DFT results

Ba2Pt3 (Cmce) by PET-OMAD-S (machine-learned potential) -> VRH shear modulus G 28.28 GPa, isotropic Young's modulus in the Voigt–Reuss–Hill (VRH) scheme 75.67 GPa, polycrystalline Poisson's ratio ν (Hill average) 0.338, longitudinal sound velocity vl (polycrystalline) 3.148 km/s, transverse acoustic velocity vT in polycrystalline form 1.558 km/s, Debye characteristic temperature from elastic data 179.2 K
GaPdRuZr (#119) by GGA-PBEsol -> E_f -0.65 eV atom⁻¹
1T-TiSe2 (P-3m1), Pb substituting for Ti, 1 in 9 by r²SCAN+rVV10 -> lattice parameter a 3.611 angstrom, length of lattice vector c 6.068 angstrom, average of the 6 shortest interatomic distances from the doping site 2.781 angstrom, volume change per atom 3.682 %
Ni3Pd3Co4 (#156), Zn atom occupying a Pd lattice site (site 3 of 3), 11.1% Zn-doped by r2SCAN meta-GGA -> average DOS within approximately ±0.4 eV of the Fermi level 0.968 states/eV per atom, spin polarization near EF -68.91 %, largest local magnetic moment (spin contribution) 2.095 Bohr magnetons
MnK2Se2 (#72) by GW (G0W0 from r²SCAN) (remark: not the ground state) -> calculated maximum gap around the Fermi energy 2.652 eV, calculated highest occupied to lowest unoccupied eigenvalue gap 2.652 eV
FePtNi2 (Pm) by EAM (force field) -> VRH shear modulus G 56.71 GPa, isotropic Young's modulus in the Voigt–Reuss–Hill (VRH) scheme 154.9 GPa, polycrystalline Poisson's ratio ν (Hill average) 0.366, longitudinal sound velocity vl (polycrystalline) 4.508 km/s, transverse acoustic velocity vT in polycrystalline form 2.072 km/s, Debye characteristic temperature from elastic data 307.3 K
Sr8Ca (I4/mmm), (001) surface, 8.8 Å film by HSE06 hybrid DFT -> E_vac − EF 2.56 eV
CrTiZrN3 (I4mm), (110) surface, 4.3 Å film by r2SCAN meta-GGA -> surface energy per unit area 1.32 J/m^2